First-principles data

* a-InGaZnO$_4$ (low density, 4.75 g/cc), Zn atom (bonded to 4 O; 2.97 Å from the defect) at interstitial H (charge +1; as a hydroxyl; nearest metals Ga at 2.6 Å, In at 2.8 Å, Ga at 2.9 Å, Zn at 3.0 Å and Zn at 3.4 Å): r2SCAN meta-GGA (remark: such values missed their lab check; a learned potential made the glass) C_Q(⁶⁷Zn) 32.3 MHz, EFG asymmetry parameter η 0.68